DFT results

With PBEsol+SOC, we obtain for the (100) facet of YCo₂P₂ in P4/nmm (3.9 Å thick) a DOS near E_F (about ±0.2 eV) of 0.701 states/eV per atom, a maximum site-projected spin moment of 0.788 μ_B and a largest absolute orbital contribution to an atom's magnetic moment of 0.036 μ_B.
With r²SCAN, we obtain for the (100) facet of Ti₃Sn₂N₅ in C2/m (10.0 Å thick) a DOS near E_F (about ±0.2 eV) of 0.217 states/eV per atom.
With WC, we obtain for the (100) facet of LaRh₂Si₂ in I4/mmm (6.1 Å thick) a DOS near E_F (about ±0.2 eV) of 0.734 states/eV per atom.
Calculations on the (110) facet of Ti₂TaZn in P4/mmm (9.1 Å thick) with AM05 (remark: doubtful: the cells may differ in a second way, such as a distortion that only some of them made, so their differences needn't come from the stated change) yield a DOS near E_F (about ±0.2 eV) of 1.405 states/eV per atom.